DFT results

TlPbInCl6 in P312; r2SCAN+rVV10; electron effective mass m* 0.92 mₑ
Zr2Sb2S7 in Imm2; r2SCAN+rVV10; electron effective mass m* 1.10 mₑ
O8 Ra3 Tc2 in R-3m; DFT-r2SCAN; electron effective mass m* 3.30 mₑ
Rb2Cd3Br8 in C2/m; r2SCAN+rVV10; electron effective mass m* 0.39 mₑ
MnS₂ (manganese disulphide) in P2₁/m; r2SCAN+rVV10; electron effective mass m* 0.91 mₑ
Co1 Mn1 O6 W1 in P-31c; r2SCAN+U; electron effective mass m* 2.60 mₑ
Ag1 La2 O6 Pd1 in P-1; DFT-r2SCAN; electron effective mass m* 3.70 mₑ
Ag2 Ba2 Se3 in C2/m; r2SCAN+rVV10; electron effective mass m* 0.24 mₑ
Hg1 Np3 Rb2 S8 in R3m; r2SCAN+rVV10; electron effective mass m* 11.00 mₑ
K2 O2 Pt1 Rb1 in Pnnm; DFT-r2SCAN; electron effective mass m* 12.00 mₑ
Ce1 Mg1 Rb1 Te3 in Cmcm; r2SCAN+rVV10; electron effective mass m* 22.00 mₑ
Ba2PmInS5 in Cmc21; r2SCAN+rVV10; electron effective mass m* 0.34 mₑ
Rb2NdYS4 in P2/m; r2SCAN+rVV10; electron effective mass m* 0.58 mₑ
Br3 In1 Na1 Rb1 in P2₁/m; r2SCAN+rVV10; electron effective mass m* 1.00 mₑ
InNbOCl4 in C2; r2SCAN+rVV10; electron effective mass m* 1.30 mₑ
Al1 At1 O6 Pb1 in P312; DFT-r2SCAN; electron effective mass m* 0.47 mₑ